Computed values

zinc blende BN, -0.5% uniaxial strain along [111]; PET-OMat-S+D3(BJ) (machine-learned potential); average lattice thermal conductivity at 300 K 824.7 W/m-K; lattice thermal conductivity perpendicular to the c axis at 300 K 810.8 W/m-K; c-axis component of the lattice thermal conductivity tensor at 300 K 852.3 W/m-K; average lattice thermal conductivity of the isotopically pure crystal at 300 K 1685 W/m-K; vs experiment: unstrained BN (cubic, F-43m): thermal conductivity 6 W/(cm K) (polycrystal); unstrained BN (zinc blende, F-43m): thermal conductivity 740 W/(m K) (300 K, highest experimentally achieved); unstrained BN (zincblende, F-43m): thermal conductivity 7.4 W/(cm K)
CaAgSeCl (No. 166); rVV10; electron effective mass m* 0.30 m_0
BaSn2O3 (No. 15), +1.5% shear strain between [001] and [010]; HSE06 hybrid DFT; calculated direct gap Eg,dir 2.242 eV
CuAg3Si2Se6 (No. 1); GGA-PBEsol; calculated band gap 0.38 eV
K2CaCd2Te4 (C2/m); GGA-PBEsol; formation energy per atom -0.92 eV per atom
HgTe (P42/mnm), +1% biaxial strain in the (001) plane; r2SCAN meta-GGA; lattice parameter a 8.120 Å; unit-cell parameter c 4.608 Å; density 7.176 g/cm³; mean nearest-neighbour (NN) spacing 2.820 Å; shortest Te nearest-neighbour distance 2.820 Å; longest Te–X distance (X = first-shell neighbor) 2.910 Å; vs experiment: unstrained HgTe (zincblende, F-43m): density 8.076 g/cm³ (300 K)
BaZnGa2Al (No. 119), -1% uniaxial strain along [001]; GGA-PBEsol; minimum optical phonon frequency ω_min at the Γ point (imaginary modes negative) 71.53 cm^-1
Ba3MgO4 (No. 167); r2SCAN+D4; highest zone-center phonon frequency of the computed cell 648.4 cm^-1
AgCuHgSiSe4 (No. 82); PET-OMat-S (machine-learned potential); formation energy per atom -0.27 eV per atom
1T-SnSe2 (P-3m1); rVV10 (remark: without LO-TO splitting); top zone-centre optical mode 221 cm^-1
CoMn3Ni4 (No. 123); DFT-LDA (remark: not the ground state); net spin moment 0.85 Bohr magnetons per atom
Ga3BP4 (No. 38); GFN1-xTB (tight binding) (remark: without LO-TO splitting); top zone-centre optical mode 494 cm^-1
NbCo5 (Cmmm), on the lattice of NbIr5; r2SCAN meta-GGA; mean nearest-neighbour (NN) spacing 2.677 Å; avg. NN distance at the Co site (12 neighbors) 2.741 Å
Ga2Al2PSb2As (C2); DFT-LDA; average volume per atom 24.3 Å³/atom
Y2ZrCu3 (No. 164); PET-OMat-S (machine-learned potential); average volume per atom 19.7 Å³/atom
Hf2IrRh (Fm-3m); HSEsol+SOC; calculated band gap 0.00 eV